DFT results

[DFT (r2SCAN)] hexagonal LaAgO₂ (P6₃/mmc): max. phonon frequency = 621 cm^-1, arithmetic mean of the phonon frequencies = 243 cm^-1, equivalent Debye temperature for the first phonon frequency moment = 467 K, widest gap in the phonon density of states = 44 cm^-1, vibrational energy at 0 K = 45.2 meV/atom, specific isochoric heat capacity cv at T = 298 K = 0.309 J/g·K
[DFT (r2SCAN)] rhombohedral Cu₂CoSn₃S₈ (R-3m) (remark: has imaginary modes; may be too low, without LO-TO splitting): max. phonon frequency = 369 cm^-1